First-principles data

| Crystal | Symmetry | Theory | Average volume per atom [Å³/atom] |
|---|---|---|---|
| InAlS3 | P61 | hybrid DFT (HSE06) | 25.1 |
| Mg4In3Al5S16 | P-1, #2 | r2SCAN+rVV10 | 20.4 |